Computed values

formula & symmetry & functional & result & measured \\
\hline
tetragonal YMg$_2$In$_3$ & P4/mmm, #123 & r²SCAN & density 5.67 g/cm³; energy above competing phases 26 meV/atom; cohesive energy 2.82 eV/atom; states at Fermi level 0.32 per eV per atom & - \\
CsMgPO4 & Pnma & r²SCAN & density 3.49 g/cm³; energy above competing phases -50 meV/atom; cohesive energy 5.18 eV/atom & - \\
monoclinic Ag$_2$CdSiTe$_2$Se$_2$ & C2, #5 & r²SCAN & density 5.61 g/cm³; energy above competing phases 55 meV/atom; cohesive energy 2.96 eV/atom & - \\
monoclinic rubidium molybdate & - & r²SCAN & density 3.88 g/cm³; energy above competing phases -152 meV/atom; cohesive energy 4.92 eV/atom & density 3.877 g/cm³ (I, monoclinic, X-ray powder diffraction) \\
monoclinic Li$_2$ErCuBr$_6$ & C2, #5 & HSEsol & density 4.60 g/cm³; energy above competing phases 27 meV/atom & - \\
La4GeP2 & Cmcm & r²SCAN+rVV10 & density 5.46 g/cm³; energy above competing phases 37 meV/atom; cohesive energy 5.35 eV/atom; states at Fermi level 0.54 per eV per atom & - \\
β-GaSe & P63/mmc & r²SCAN+rVV10 & density 5.02 g/cm³; energy above competing phases -90 meV/atom; cohesive energy 3.54 eV/atom & density 5.03 g/cm³ (hexagonal) \\
tetragonal Ba$_2$InO$_3$F & P4/nmm, #129 & r²SCAN & density 6.24 g/cm³; energy above competing phases -20 meV/atom; cohesive energy 5.08 eV/atom & - \\